Calculations on monoclinic Tl₂PbCl₈ in C2/m with r2SCAN+rVV10 yield a Cl 3p PDOS per atom integrated over occupied states of 5.4 and a mean energy of the filled chlorine 3p states measured from the valence band edge of -1.48 eV. Calculations on trigonal CaAlTeO₆ in P3̄1c with r²SCAN yield an Al 3p PDOS per atom integrated over occupied states of 0.6, a centre of gravity of the occupied Al 3p states with respect to the Fermi energy of -3.48 eV, a Te 5s PDOS per atom integrated over occupied states of 0.7, a centre of gravity of the occupied Te 5s states with respect to the Fermi energy of -8.88 eV, a Te 5p PDOS per atom integrated over occupied states of 1.2 and a centre of gravity of the occupied Te 5p states with respect to the Fermi energy of -4.96 eV. With r²SCAN, we obtain for orthorhombic ScMgZr₆ in Amm2 a Sc 3d PDOS per atom integrated over occupied states of 1.8, a centre of gravity of the occupied Sc 3d states with respect to the Fermi energy of -1.03 eV, a Zr 4d PDOS per atom integrated over occupied states of 3.2 and a centre of gravity of the occupied Zr 4d states with respect to the Fermi energy of -1.23 eV. With r²SCAN, we obtain for YbNiH3 in Pm-3m an Yb 5d PDOS per atom integrated over occupied states of 1.9, a centre of gravity of the occupied Yb 5d states with respect to the Fermi energy of -5.33 eV, an Yb 4f PDOS per atom integrated over occupied states of 13.8, a centre of gravity of the occupied Yb 4f states with respect to the Fermi energy of -0.27 eV, a Ni 3d PDOS per atom integrated over occupied states of 8.9 and a centre of gravity of the occupied Ni 3d states with respect to the Fermi energy of -2.31 eV. Calculations on tetragonal CrGeRuO₆ in P4₂nm with r2SCAN+U yield a Ru 4d PDOS per atom integrated over occupied states of 5.6, a mean energy of the filled ruthenium 4d states measured from the valence band edge of -4.39 eV, an O 2p PDOS per atom integrated over occupied states of 4.9 and a mean energy of the filled oxygen 2p states measured from the valence band edge of -3.89 eV. With r²SCAN, we obtain for rhombohedral Ce₂PH₄ in R3̄m a Ce 5d PDOS per atom integrated over occupied states of 2.2, a Ce 4f PDOS per atom integrated over occupied states of 1.0, a centre of gravity of the occupied Ce 4f states with respect to the Fermi energy of -0.80 eV, a P 3p PDOS per atom integrated over occupied states of 3.6, a centre of gravity of the occupied P 3p states with respect to the Fermi energy of -1.77 eV and a H 1s PDOS per atom integrated over occupied states of 1.1. Calculations on hexagonal RbLaO₂ in P6₃/mmc with r²SCAN yield an O 2p PDOS per atom integrated over occupied states of 4.9 and a mean energy of the filled oxygen 2p states measured from the valence band edge of -0.88 eV. With r²SCAN, we obtain for tetragonal BaSr₂Ca₉ in P4/mmm a Ba 5p PDOS per atom integrated over occupied states of 6.0 and a centre of gravity of the occupied Ba 5p states with respect to the Fermi energy of -14.36 eV. With r2SCAN+rVV10, we obtain for triclinic C₂₀H₁₀F₄I₂N₄ in P1̄ an I 5p PDOS per atom integrated over occupied states of 4.8, a mean energy of the filled iodine 5p states measured from the valence band edge of -1.71 eV, a F 2p PDOS per atom integrated over occupied states of 5.2 and a mean energy of the filled fluorine 2p states measured from the valence band edge of -6.33 eV. With r2SCAN+rVV10, we obtain for RbRhPuS3 in P21/m a Rb 4p PDOS per atom integrated over occupied states of 6.0, a centre of gravity of the occupied Rb 4p states with respect to the Fermi energy of -11.32 eV, a Rh 4d PDOS per atom integrated over occupied states of 8.1, a centre of gravity of the occupied Rh 4d states with respect to the Fermi energy of -2.86 eV, a Pu 6d PDOS per atom integrated over occupied states of 2.3 and a Pu 5f PDOS per atom integrated over occupied states of 5.2. With r2SCAN+rVV10, we obtain for monoclinic Rb₂CuTe₂ in C2/m a Rb 4p PDOS per atom integrated over occupied states of 6.0, a centre of gravity of the occupied Rb 4p states with respect to the Fermi energy of -11.44 eV, a Cu 3d PDOS per atom integrated over occupied states of 9.8, a centre of gravity of the occupied Cu 3d states with respect to the Fermi energy of -2.51 eV, a Te 5s PDOS per atom integrated over occupied states of 1.8 and a centre of gravity of the occupied Te 5s states with respect to the Fermi energy of -10.44 eV. With r2SCAN+rVV10, we obtain for monoclinic Ba₃GaSb in C2/m a Ba 5p PDOS per atom integrated over occupied states of 6.0, a centre of gravity of the occupied Ba 5p states with respect to the Fermi energy of -14.33 eV, a Ga 4s PDOS per atom integrated over occupied states of 1.5, a centre of gravity of the occupied Ga 4s states with respect to the Fermi energy of -5.58 eV, a Ga 4p PDOS per atom integrated over occupied states of 2.9 and a Sb 5s PDOS per atom integrated over occupied states of 1.8. With r²SCAN, we obtain for Pd2NbIn in P4/mmm a Pd 4d PDOS per atom integrated over occupied states of 9.2, a centre of gravity of the occupied Pd 4d states with respect to the Fermi energy of -3.66 eV, a Nb 4d PDOS per atom integrated over occupied states of 4.1, a centre of gravity of the occupied Nb 4d states with respect to the Fermi energy of -2.25 eV, an In 5s PDOS per atom integrated over occupied states of 1.0 and a centre of gravity of the occupied In 5s states with respect to the Fermi energy of -6.69 eV. Calculations on monoclinic Cs₄ZnH₆ in Cm with r2SCAN+rVV10 yield a Cs 5p PDOS per atom integrated over occupied states of 6.0, a mean energy of the filled cesium 5p states measured from the valence band edge of -8.40 eV, a Zn 3d PDOS per atom integrated over occupied states of 10, a mean energy of the filled zinc 3d states measured from the valence band edge of -5.70 eV, a H 1s PDOS per atom integrated over occupied states of 1.6 and a mean energy of the filled hydrogen 1s states measured from the valence band edge of -1.41 eV. With r2SCAN+U, we obtain for orthorhombic PbNiPdO₄ in Imma a Pb 6s PDOS per atom integrated over occupied states of 1.7, a mean energy of the filled lead 6s states measured from the valence band edge of -6.48 eV, a Pb 6p PDOS per atom integrated over occupied states of 1.0, a mean energy of the filled lead 6p states measured from the valence band edge of -4.22 eV, a Ni 3d PDOS per atom integrated over occupied states of 8.2 and a mean energy of the filled nickel 3d states measured from the valence band edge of -3.76 eV. With r²SCAN, we obtain for hexagonal LaPt₃Al₂ in P6/mmm a La 5d PDOS per atom integrated over occupied states of 2.1, a centre of gravity of the occupied La 5d states with respect to the Fermi energy of -3.14 eV, a La 4f PDOS per atom integrated over occupied states of 0.2, a centre of gravity of the occupied La 4f states with respect to the Fermi energy of -2.39 eV, a Pt 5d PDOS per atom integrated over occupied states of 9.0 and a centre of gravity of the occupied Pt 5d states with respect to the Fermi energy of -4.07 eV.